First-principles data

Calculations on Li2CaZnF6 (space group R3) with DFT-r2SCAN yield a CBM effective mass of 0.64 m₀. Calculations on orthorhombic AuCsTe (space group Pmma) with r2SCAN+rVV10 yield a CBM effective mass of 0.36 m₀. With r2SCAN+U+rVV10, we obtain for tetragonal Cl₅CoTl₃ (space group I4/mcm) a CBM effective mass of 5.00 m₀. With r2SCAN+U, we obtain for monoclinic MnCmTeO₆ (space group C2/c) a CBM effective mass of 3.10 m₀.